Relaxed structures from a DFT study of Ni at the coincidence interface of Mo(110) with N-terminated WC-type TaN(0001)

They can include metastable forms and reference structures, such as a clean host or a free molecule. Learned potentials proposed many of the starting structures, and made any amorphous part.

A periodic cell (Mo88N56NiTa42), relaxed in r2SCAN with the first 43 atoms held:
187
Lattice="0 7.7175 0 -13.6428 0 0 0.6107 1.8029 22.695" pbc="T T T"
Ta -2.503 2.002 19.205
Ta -5.38 2.527 19.199
Ta -0.578 4.255 19.222
Ta -3.467 4.739 19.202
Ta -6.343 5.292 19.223
Ta -1.54 6.986 19.209
Ta -4.421 7.488 19.194
Ta -7.311 8.058 19.226
Ta 0.396 9.234 19.241
Ta -8.296 3.112 19.259
Ta -11.268 3.704 19.316
Ta -9.288 5.874 19.284
Ta -12.262 6.477 19.276
Ta -10.272 8.638 19.3
N -6.949 1.996 20.497
N -7.91 4.771 20.52
N -5.987 6.945 20.514
N -8.869 7.511 20.513
N -9.873 2.564 20.58
N -13.005 3.226 20.629
N -2.207 3.646 20.614
N -5.044 4.138 20.58
N -0.305 5.943 20.621
N -3.147 6.373 20.606
N -12.034 8.201 20.637
N -1.248 8.647 20.626
N -4.09 9.1 20.596
N -10.993 5.407 20.696
Mo -2.553 1.939 22.058
Mo -5.4 2.187 22.071
Mo -0.736 4.326 22.074
Mo -3.5 4.634 22.053
Mo -12.505 6.724 22.143
Mo -1.613 6.983 22.061
Mo -4.436 7.294 22.051
Mo 0.211 9.377 22.099
Mo -10.798 1.793 22.237
Mo -8.129 2.03 22.219
Mo -9.119 4.539 22.16
Mo -6.352 4.677 22.176
Mo -9.86 7.12 22.222
Mo -7.203 7.239 22.205
Mo -11.783 4.179 22.285
Mo -2.376 1.407 1.632
Mo -7.849 1.484 1.629
Mo -5.091 1.484 1.617
Mo -3.273 4.011 1.617
Mo -6.007 4.06 1.609
Mo -1.462 6.514 1.645
Mo -6.917 6.633 1.629
Mo -4.181 6.61 1.607
Mo -11.493 3.929 1.749
Mo -0.555 3.909 1.685
Mo -8.778 4.027 1.66
Mo -12.416 6.474 1.738
Mo -9.674 6.577 1.739
Mo -13.32 1.316 1.76
Mo -10.587 1.395 1.765
Mo -9.646 2.693 3.939
Mo -1.493 2.732 3.916
Mo -6.92 2.75 3.894
Mo -4.205 2.758 3.872
Mo -13.317 5.277 3.946
Mo -7.817 5.294 3.91
Mo -5.109 5.335 3.871
Mo -2.392 5.313 3.889
Mo -8.734 7.855 3.93
Mo -6.015 7.903 3.869
Mo -3.306 7.896 3.89
Mo -0.595 7.87 3.946
Mo -12.406 2.699 3.971
Mo -10.561 5.264 3.952
Mo -11.483 7.835 3.97
Mo -7.822 1.402 6.133
Mo -5.119 1.441 6.131
Mo -8.729 3.97 6.145
Mo -5.982 3.977 6.126
Mo -3.291 4.06 6.085
Mo -9.656 6.545 6.142
Mo -6.919 6.556 6.101
Mo -4.203 6.599 6.109
Mo -1.491 6.617 6.148
Mo -13.314 1.445 6.169
Mo -10.571 1.405 6.155
Mo -2.421 1.498 6.155
Mo -11.49 3.99 6.163
Mo -0.588 4.032 6.165
Mo -12.405 6.574 6.169
Mo -9.666 2.613 8.344
Ni -4.075 2.832 8.26
Mo -7.845 5.18 8.327
Mo -5.122 5.284 8.309
Mo -8.748 7.761 8.333
Mo -6.025 7.805 8.343
Mo -6.889 2.638 8.421
Mo -12.364 2.686 8.406
Mo -1.466 2.817 8.394
Mo -10.546 5.195 8.374
Mo -13.282 5.31 8.415
Mo -2.408 5.381 8.375
Mo -11.455 7.794 8.396
Mo -0.575 7.923 8.407
Mo -3.312 7.993 8.351
Mo -10.269 1.031 10.635
Mo -13.176 1.419 10.626
Mo -2.472 1.789 10.572
Mo -5.338 2.556 10.579
Mo -8.34 3.236 10.63
Mo -11.249 3.75 10.636
Mo -0.496 4.106 10.61
Mo -3.428 4.576 10.618
Mo -6.364 5.369 10.635
Mo -9.31 6.016 10.638
Mo -12.207 6.45 10.635
Mo -1.454 6.784 10.602
Mo -4.385 7.367 10.634
Mo -7.346 8.165 10.65
N -4.122 1.386 12.009
N -7.046 2.071 12.042
N -2.136 3.59 12.03
N -5.114 4.198 12.02
N -3.117 6.33 12.016
N -1.174 8.565 12.026
N -9.958 2.633 12.063
N -12.859 3.105 12.058
N -8.039 4.839 12.057
N -10.92 5.378 12.063
N -0.185 5.832 12.054
N -6.093 6.994 12.051
N -8.995 7.607 12.065
N -11.888 8.103 12.061
Ta -2.487 1.967 13.429
Ta -5.413 2.549 13.433
Ta -3.463 4.723 13.437
Ta -1.508 6.936 13.442
Ta -4.44 7.493 13.44
Ta -13.204 1.452 13.46
Ta -8.338 3.147 13.466
Ta -11.256 3.689 13.476
Ta -0.533 4.193 13.453
Ta -6.397 5.327 13.454
Ta -9.313 5.909 13.477
Ta -12.229 6.433 13.472
Ta -7.368 8.102 13.464
Ta -10.286 8.663 13.478
N -4.11 1.441 14.874
N -7.037 2.021 14.902
N -9.961 2.585 14.93
N -12.874 3.116 14.914
N -2.157 3.643 14.881
N -5.087 4.203 14.883
N -8.014 4.784 14.916
N -10.933 5.336 14.931
N -0.206 5.863 14.902
N -3.132 6.397 14.877
N -6.063 6.97 14.895
N -8.99 7.545 14.925
N -11.904 8.087 14.924
N -1.183 8.612 14.887
Ta -2.485 1.998 16.319
Ta -5.409 2.55 16.321
Ta -0.536 4.217 16.341
Ta -3.459 4.75 16.318
Ta -6.385 5.311 16.337
Ta -1.51 6.966 16.328
Ta -4.433 7.507 16.317
Ta -7.361 8.074 16.348
Ta 0.438 1.468 16.355
Ta -8.336 3.12 16.363
Ta -11.258 3.68 16.387
Ta -9.312 5.88 16.377
Ta -12.232 6.434 16.373
Ta -10.286 8.641 16.383
N -4.101 1.438 17.745
N -3.132 6.402 17.749
N -7.024 2.004 17.765
N -9.961 2.574 17.825
N -12.886 3.143 17.804
N -2.164 3.657 17.759
N -5.074 4.195 17.753
N -8.003 4.768 17.787
N -10.941 5.336 17.836
N -0.218 5.889 17.785
N -6.045 6.954 17.755
N -8.984 7.526 17.802
N -11.915 8.101 17.817
N -1.192 8.632 17.769

A periodic cell (Mo88N56NiTa42), relaxed in r2SCAN with the first 43 atoms held:
187
Lattice="0 7.7175 0 -13.6428 0 0 0.6107 1.8029 22.695" pbc="T T T"
Ta -2.503 2.002 19.205
Ta -5.38 2.527 19.199
Ta -0.578 4.255 19.222
Ta -3.467 4.739 19.202
Ta -6.343 5.292 19.223
Ta -1.54 6.986 19.209
Ta -4.421 7.488 19.194
Ta -7.311 8.058 19.226
Ta 0.396 9.234 19.241
Ta -8.296 3.112 19.259
Ta -11.268 3.704 19.316
Ta -9.288 5.874 19.284
Ta -12.262 6.477 19.276
Ta -10.272 8.638 19.3
N -6.949 1.996 20.497
N -7.91 4.771 20.52
N -5.987 6.945 20.514
N -8.869 7.511 20.513
N -9.873 2.564 20.58
N -13.005 3.226 20.629
N -2.207 3.646 20.614
N -5.044 4.138 20.58
N -0.305 5.943 20.621
N -3.147 6.373 20.606
N -12.034 8.201 20.637
N -1.248 8.647 20.626
N -4.09 9.1 20.596
N -10.993 5.407 20.696
Mo -2.553 1.939 22.058
Mo -5.4 2.187 22.071
Mo -0.736 4.326 22.074
Mo -3.5 4.634 22.053
Mo -12.505 6.724 22.143
Mo -1.613 6.983 22.061
Mo -4.436 7.294 22.051
Mo 0.211 9.377 22.099
Mo -10.798 1.793 22.237
Mo -8.129 2.03 22.219
Mo -9.119 4.539 22.16
Mo -6.352 4.677 22.176
Mo -9.86 7.12 22.222
Mo -7.203 7.239 22.205
Mo -11.783 4.179 22.285
Mo -2.37 1.389 1.635
Mo -7.847 1.471 1.628
Mo -5.087 1.471 1.614
Mo -6.004 4.047 1.61
Mo -3.266 3.996 1.613
Mo -1.454 6.495 1.641
Mo -6.91 6.62 1.632
Mo -4.18 6.598 1.608
Mo -11.49 3.918 1.748
Mo -0.553 3.898 1.684
Mo -8.774 4.015 1.659
Mo -12.41 6.456 1.735
Mo -9.672 6.567 1.74
Mo -13.315 1.301 1.761
Mo -10.583 1.381 1.764
Mo -9.64 2.666 3.942
Mo -6.91 2.712 3.895
Mo -4.198 2.725 3.865
Mo -1.483 2.708 3.908
Mo -7.819 5.268 3.901
Mo -5.1 5.295 3.87
Mo -2.396 5.286 3.898
Mo -8.727 7.822 3.932
Mo -0.574 7.831 3.93
Mo -6.007 7.875 3.881
Mo -3.289 7.858 3.882
Mo -12.4 2.672 3.97
Mo -10.558 5.237 3.953
Mo -13.317 5.256 3.954
Mo -11.477 7.81 3.973
Mo -7.807 1.358 6.138
Mo -5.068 1.366 6.119
Mo -2.375 1.438 6.088
Mo -8.734 3.934 6.138
Mo -6.007 3.945 6.083
Mo -3.285 3.983 6.12
Mo -9.645 6.505 6.146
Mo -6.904 6.509 6.12
Mo -4.204 6.543 6.133
Mo -13.31 1.408 6.173
Mo -10.566 1.372 6.159
Mo -11.481 3.955 6.167
Mo -0.575 3.997 6.161
Mo -12.393 6.539 6.17
Mo -1.501 6.593 6.167
Mo -6.919 2.557 8.337
Mo -4.194 2.664 8.295
Mo -7.831 5.136 8.328
Mo -5.098 5.193 8.328
Mo -8.751 7.704 8.334
Ni -3.139 7.921 8.266
Mo -9.63 2.563 8.357
Mo -12.354 2.658 8.414
Mo -1.484 2.739 8.389
Mo -10.538 5.155 8.384
Mo -13.29 5.27 8.413
Mo -2.389 5.358 8.368
Mo -5.96 7.727 8.423
Mo -11.44 7.756 8.398
Mo -0.539 7.885 8.406
Mo -10.29 1.04 10.636
Mo -13.179 1.415 10.618
Mo -2.473 1.839 10.616
Mo -5.396 2.619 10.634
Mo -8.351 3.28 10.639
Mo -11.248 3.746 10.638
Mo -0.498 4.087 10.608
Mo -3.43 4.617 10.629
Mo -6.382 5.415 10.646
Mo -9.314 6.027 10.636
Mo -12.22 6.44 10.632
Mo -1.504 6.808 10.582
Mo -4.368 7.53 10.575
Mo -7.377 8.211 10.63
N -4.144 1.452 12.017
N -2.151 3.603 12.023
N -5.125 4.249 12.044
N -0.21 5.844 12.034
N -3.154 6.366 12.005
N -6.082 7.042 12.035
N -1.172 8.584 12.035
N -7.08 2.098 12.053
N -9.962 2.652 12.064
N -12.867 3.114 12.059
N -8.038 4.871 12.062
N -10.929 5.383 12.062
N -9.001 7.621 12.063
N -11.898 8.105 12.061
Ta -2.496 1.988 13.439
Ta -5.43 2.583 13.449
Ta -0.543 4.206 13.45
Ta -3.472 4.752 13.439
Ta -1.52 6.953 13.436
Ta -4.447 7.523 13.429
Ta -13.211 1.464 13.46
Ta -8.35 3.17 13.472
Ta -11.266 3.702 13.478
Ta -6.403 5.358 13.457
Ta -9.323 5.927 13.477
Ta -12.24 6.441 13.468
Ta -7.374 8.123 13.459
Ta -10.294 8.674 13.477
N -4.117 1.459 14.879
N -7.046 2.039 14.906
N -9.969 2.597 14.931
N -12.882 3.127 14.914
N -2.164 3.659 14.882
N -5.093 4.226 14.889
N -8.022 4.802 14.919
N -10.941 5.347 14.93
N -0.215 5.875 14.898
N -3.141 6.417 14.874
N -6.067 6.991 14.894
N -8.996 7.559 14.924
N -11.91 8.095 14.922
N -1.189 8.624 14.887
Ta -2.489 2.009 16.321
Ta -5.414 2.562 16.325
Ta -0.541 4.226 16.34
Ta -3.464 4.763 16.319
Ta -6.39 5.324 16.339
Ta -1.515 6.975 16.326
Ta -4.437 7.519 16.316
Ta -7.366 8.086 16.347
Ta 0.433 1.476 16.355
Ta -8.342 3.13 16.365
Ta -11.264 3.688 16.387
Ta -9.317 5.89 16.378
Ta -12.237 6.442 16.371
Ta -10.291 8.649 16.383
N -4.103 1.444 17.746
N -3.134 6.409 17.748
N -7.027 2.01 17.766
N -9.964 2.579 17.826
N -12.889 3.147 17.804
N -2.166 3.663 17.759
N -5.076 4.202 17.754
N -8.006 4.774 17.788
N -10.944 5.341 17.836
N -0.221 5.894 17.784
N -6.047 6.961 17.755
N -8.987 7.532 17.802
N -11.918 8.105 17.816
N -1.194 8.637 17.769

A periodic cell (Mo88N56NiTa42), relaxed in r2SCAN with the first 43 atoms held:
187
Lattice="0 7.7175 0 -13.6428 0 0 0.6107 1.8029 22.695" pbc="T T T"
Ta -2.503 2.002 19.205
Ta -5.38 2.527 19.199
Ta -0.578 4.255 19.222
Ta -3.467 4.739 19.202
Ta -6.343 5.292 19.223
Ta -1.54 6.986 19.209
Ta -4.421 7.488 19.194
Ta -7.311 8.058 19.226
Ta 0.396 9.234 19.241
Ta -8.296 3.112 19.259
Ta -11.268 3.704 19.316
Ta -9.288 5.874 19.284
Ta -12.262 6.477 19.276
Ta -10.272 8.638 19.3
N -6.949 1.996 20.497
N -7.91 4.771 20.52
N -5.987 6.945 20.514
N -8.869 7.511 20.513
N -9.873 2.564 20.58
N -13.005 3.226 20.629
N -2.207 3.646 20.614
N -5.044 4.138 20.58
N -0.305 5.943 20.621
N -3.147 6.373 20.606
N -12.034 8.201 20.637
N -1.248 8.647 20.626
N -4.09 9.1 20.596
N -10.993 5.407 20.696
Mo -2.553 1.939 22.058
Mo -5.4 2.187 22.071
Mo -0.736 4.326 22.074
Mo -3.5 4.634 22.053
Mo -12.505 6.724 22.143
Mo -1.613 6.983 22.061
Mo -4.436 7.294 22.051
Mo 0.211 9.377 22.099
Mo -10.798 1.793 22.237
Mo -8.129 2.03 22.219
Mo -9.119 4.539 22.16
Mo -6.352 4.677 22.176
Mo -9.86 7.12 22.222
Mo -7.203 7.239 22.205
Mo -11.783 4.179 22.285
Mo -2.383 1.425 1.636
Mo -7.857 1.496 1.626
Mo -5.093 1.497 1.616
Mo -3.278 4.03 1.613
Mo -6.01 4.073 1.61
Mo -1.463 6.525 1.646
Mo -6.92 6.646 1.628
Mo -4.188 6.625 1.61
Mo -0.561 3.925 1.683
Mo -8.782 4.04 1.66
Mo -12.419 6.485 1.739
Mo -9.678 6.591 1.739
Mo -13.326 1.334 1.761
Mo -10.59 1.407 1.765
Mo -11.498 3.943 1.75
Mo -9.652 2.726 3.937
Mo -6.929 2.779 3.879
Mo -4.221 2.794 3.878
Mo -1.512 2.768 3.93
Mo -13.323 5.304 3.947
Mo -7.827 5.331 3.908
Mo -2.402 5.338 3.897
Mo -5.115 5.367 3.876
Mo -8.731 7.88 3.939
Mo -6.025 7.941 3.87
Mo -3.303 7.923 3.88
Mo -0.593 7.889 3.939
Mo -12.414 2.723 3.97
Mo -10.567 5.29 3.951
Mo -11.485 7.862 3.97
Mo -7.837 1.452 6.114
Mo -5.121 1.495 6.103
Mo -2.409 1.52 6.134
Mo -8.742 4.013 6.143
Mo -6.035 4.051 6.129
Mo -3.336 4.116 6.146
Mo -9.651 6.583 6.149
Mo -6.893 6.589 6.144
Mo -4.207 6.675 6.077
Mo -1.503 6.651 6.15
Mo -10.583 1.444 6.152
Mo -13.326 1.479 6.17
Mo -11.495 4.022 6.16
Mo -0.593 4.067 6.162
Mo -12.415 6.608 6.166
Mo -9.662 2.668 8.342
Mo -4.233 2.901 8.333
Ni -5.016 5.463 8.254
Mo -8.764 7.807 8.328
Mo -6.054 7.91 8.329
Mo -12.379 2.722 8.408
Mo -6.942 2.712 8.354
Mo -1.501 2.855 8.398
Mo -10.581 5.242 8.357
Mo -13.291 5.337 8.41
Mo -7.822 5.262 8.401
Mo -2.397 5.46 8.38
Mo -11.461 7.831 8.388
Mo -3.33 8.018 8.354
Mo -0.569 7.961 8.414
Mo -10.265 1.026 10.637
Mo -13.162 1.431 10.63
Mo -2.414 1.767 10.598
Mo -5.341 2.414 10.643
Mo -11.226 3.746 10.633
Mo -0.493 4.112 10.619
Mo -3.44 4.494 10.566
Mo -6.317 5.304 10.588
Mo -9.298 5.979 10.63
Mo -12.21 6.455 10.634
Mo -1.458 6.799 10.602
Mo -4.385 7.325 10.62
Mo -7.334 8.12 10.643
Mo -8.312 3.197 10.652
N -4.088 1.346 12.012
N -2.139 3.57 12.018
N -5.094 4.131 12.019
N -8.008 4.818 12.048
N -3.104 6.316 12.024
N -6.085 6.947 12.027
N -1.148 8.551 12.049
N -7.062 2.024 12.059
N -9.951 2.622 12.067
N -12.849 3.104 12.058
N -10.915 5.362 12.062
N -0.18 5.822 12.053
N -8.996 7.578 12.06
N -11.878 8.1 12.061
Ta -2.476 1.95 13.436
Ta -5.409 2.519 13.446
Ta -3.455 4.702 13.425
Ta -6.381 5.295 13.441
Ta -1.5 6.921 13.445
Ta -4.431 7.461 13.437
Ta -13.194 1.445 13.465
Ta -8.333 3.128 13.472
Ta -11.249 3.68 13.478
Ta -0.527 4.181 13.453
Ta -9.303 5.889 13.471
Ta -12.22 6.421 13.471
Ta -7.363 8.072 13.462
Ta -10.277 8.647 13.478
N -4.102 1.421 14.877
N -7.033 2.001 14.904
N -9.956 2.573 14.931
N -12.869 3.108 14.916
N -2.152 3.631 14.88
N -5.08 4.185 14.879
N -8.006 4.768 14.913
N -10.927 5.326 14.93
N -0.199 5.852 14.903
N -3.126 6.381 14.875
N -6.057 6.948 14.889
N -8.983 7.529 14.924
N -11.897 8.077 14.924
N -1.175 8.599 14.892
Ta -2.481 1.988 16.321
Ta -5.405 2.537 16.324
Ta -0.532 4.21 16.341
Ta -3.455 4.74 16.316
Ta -6.38 5.299 16.334
Ta -1.506 6.957 16.329
Ta -4.429 7.494 16.316
Ta -7.356 8.061 16.347
Ta -13.201 1.461 16.356
Ta -8.332 3.109 16.364
Ta -11.254 3.672 16.387
Ta -9.307 5.87 16.376
Ta -12.227 6.426 16.373
Ta -10.281 8.632 16.383
N -4.099 1.432 17.746
N -3.13 6.397 17.748
N -7.022 1.997 17.765
N -9.959 2.569 17.825
N -12.884 3.139 17.805
N -2.162 3.653 17.759
N -5.072 4.189 17.752
N -8.001 4.762 17.786
N -10.939 5.332 17.836
N -0.216 5.885 17.785
N -6.043 6.948 17.754
N -8.982 7.52 17.801
N -11.912 8.097 17.817
N -1.189 8.628 17.77

A periodic cell (Mo88N56NiTa42), relaxed in r2SCAN with the first 43 atoms held:
187
Lattice="0 7.7175 0 -13.6428 0 0 0.6107 1.8029 22.695" pbc="T T T"
Ta -2.503 2.002 19.205
Ta -5.38 2.527 19.199
Ta -0.578 4.255 19.222
Ta -3.467 4.739 19.202
Ta -6.343 5.292 19.223
Ta -1.54 6.986 19.209
Ta -4.421 7.488 19.194
Ta -7.311 8.058 19.226
Ta 0.396 9.234 19.241
Ta -8.296 3.112 19.259
Ta -11.268 3.704 19.316
Ta -9.288 5.874 19.284
Ta -12.262 6.477 19.276
Ta -10.272 8.638 19.3
N -6.949 1.996 20.497
N -7.91 4.771 20.52
N -5.987 6.945 20.514
N -8.869 7.511 20.513
N -9.873 2.564 20.58
N -13.005 3.226 20.629
N -2.207 3.646 20.614
N -5.044 4.138 20.58
N -0.305 5.943 20.621
N -3.147 6.373 20.606
N -12.034 8.201 20.637
N -1.248 8.647 20.626
N -4.09 9.1 20.596
N -10.993 5.407 20.696
Mo -2.553 1.939 22.058
Mo -5.4 2.187 22.071
Mo -0.736 4.326 22.074
Mo -3.5 4.634 22.053
Mo -12.505 6.724 22.143
Mo -1.613 6.983 22.061
Mo -4.436 7.294 22.051
Mo 0.211 9.377 22.099
Mo -10.798 1.793 22.237
Mo -8.129 2.03 22.219
Mo -9.119 4.539 22.16
Mo -6.352 4.677 22.176
Mo -9.86 7.12 22.222
Mo -7.203 7.239 22.205
Mo -11.783 4.179 22.285
Mo -2.365 1.381 1.629
Mo -7.845 1.466 1.628
Mo -5.085 1.464 1.615
Mo -5.999 4.04 1.613
Mo -3.266 3.991 1.613
Mo -1.451 6.485 1.645
Mo -6.91 6.615 1.631
Mo -4.178 6.591 1.603
Mo -11.486 3.908 1.746
Mo -0.55 3.887 1.679
Mo -8.774 4.012 1.66
Mo -12.407 6.451 1.737
Mo -9.67 6.562 1.739
Mo -13.312 1.296 1.759
Mo -10.582 1.376 1.764
Mo -9.64 2.654 3.942
Mo -6.914 2.702 3.885
Mo -4.195 2.702 3.861
Mo -1.487 2.691 3.916
Mo -13.301 5.233 3.939
Mo -7.818 5.255 3.902
Mo -5.095 5.286 3.877
Mo -2.382 5.263 3.888
Mo -8.726 7.809 3.935
Mo -3.287 7.841 3.876
Mo -0.568 7.821 3.923
Mo -6 7.853 3.885
Mo -12.403 2.664 3.976
Mo -10.554 5.226 3.954
Mo -11.475 7.797 3.973
Mo -7.813 1.348 6.131
Mo -5.094 1.365 6.083
Mo -2.372 1.386 6.12
Mo -8.729 3.916 6.139
Mo -6 3.931 6.092
Mo -3.284 3.954 6.125
Mo -9.645 6.495 6.147
Mo -6.891 6.489 6.124
Mo -4.156 6.5 6.13
Mo -1.463 6.555 6.106
Mo -13.301 1.391 6.17
Mo -10.563 1.354 6.16
Mo -11.476 3.939 6.168
Mo -0.588 3.991 6.179
Mo -12.395 6.518 6.175
Mo -6.916 2.551 8.342
Mo -4.155 2.68 8.287
Mo -7.843 5.113 8.327
Ni -2.255 5.292 8.263
Mo -8.728 7.681 8.337
Mo -3.275 7.839 8.309
Mo -9.636 2.546 8.36
Mo -12.365 2.631 8.414
Mo -1.458 2.74 8.387
Mo -10.529 5.134 8.383
Mo -5.056 5.165 8.402
Mo -13.267 5.251 8.419
Mo -11.437 7.74 8.405
Mo -6.001 7.705 8.354
Mo -0.571 7.825 8.401
Mo -10.284 1.038 10.637
Mo -13.182 1.399 10.619
Mo -2.468 1.835 10.613
Mo -5.391 2.625 10.63
Mo -8.355 3.28 10.637
Mo -11.259 3.741 10.636
Mo -0.537 4.1 10.595
Mo -3.394 4.772 10.577
Mo -6.394 5.449 10.632
Mo -9.327 6.035 10.636
Mo -12.221 6.439 10.624
Mo -1.513 6.827 10.62
Mo -7.375 8.236 10.645
Mo -4.415 7.517 10.65
N -4.143 1.472 12.027
N -12.885 3.119 12.043
N -2.183 3.622 12.006
N -5.11 4.27 12.021
N -0.204 5.854 12.044
N -3.159 6.402 12.025
N -1.179 8.583 12.034
N -7.075 2.116 12.058
N -9.967 2.654 12.062
N -8.044 4.875 12.063
N -10.934 5.383 12.062
N -6.115 7.053 12.056
N -9.004 7.632 12.063
N -11.902 8.111 12.062
Ta -2.5 2.001 13.437
Ta -5.432 2.598 13.446
Ta -0.55 4.214 13.446
Ta -3.476 4.763 13.43
Ta -1.522 6.962 13.447
Ta -4.458 7.54 13.45
Ta -13.216 1.471 13.459
Ta -8.355 3.18 13.472
Ta -11.272 3.705 13.474
Ta -6.406 5.365 13.454
Ta -9.327 5.93 13.476
Ta -12.243 6.446 13.468
Ta -7.383 8.136 13.467
Ta -10.3 8.681 13.478
N -4.12 1.471 14.883
N -7.05 2.048 14.908
N -9.973 2.602 14.931
N -12.887 3.133 14.91
N -2.169 3.668 14.878
N -5.095 4.234 14.886
N -8.025 4.808 14.918
N -10.944 5.35 14.929
N -0.217 5.88 14.899
N -3.144 6.423 14.881
N -6.073 6.999 14.899
N -9 7.565 14.926
N -11.915 8.1 14.922
N -1.192 8.631 14.889
Ta -2.491 2.014 16.321
Ta -5.416 2.569 16.325
Ta -0.543 4.23 16.339
Ta -3.466 4.768 16.318
Ta -6.393 5.329 16.338
Ta -1.518 6.98 16.329
Ta -4.44 7.525 16.32
Ta -7.369 8.091 16.35
Ta 0.43 1.48 16.354
Ta -8.345 3.135 16.366
Ta -11.266 3.691 16.386
Ta -9.32 5.894 16.378
Ta -12.239 6.445 16.371
Ta -10.294 8.653 16.383
N -4.104 1.448 17.747
N -3.135 6.411 17.749
N -7.028 2.013 17.767
N -9.966 2.582 17.826
N -12.891 3.149 17.804
N -2.167 3.666 17.759
N -5.077 4.205 17.754
N -8.008 4.777 17.788
N -10.946 5.342 17.836
N -0.222 5.895 17.785
N -6.049 6.963 17.756
N -8.989 7.534 17.802
N -11.919 8.107 17.816
N -1.195 8.639 17.769
